Calculated properties

Formula  Space group  Theory  Unscreened free-electron (Drude) plasma energy [eV]  Lowest principal unscreened plasma frequency [eV]  Lowest plasmon excitation energy [eV]  Plasmonic quality factor −ε1/ε2 at 633 nm  Absorptance averaged over the solar spectrum in the opaque limit [%]  Daylight transmission at 10 nm thickness [%]
orthorhombic Y4Cu3Ag  Pmmm, no. 47  r²SCAN  5.04  4.93  11.89  0.55  39  51
tetragonal HfAu4Zn5  P4/mmm, no. 123  r²SCAN  6.53  6.07  12.30  0.80  26  27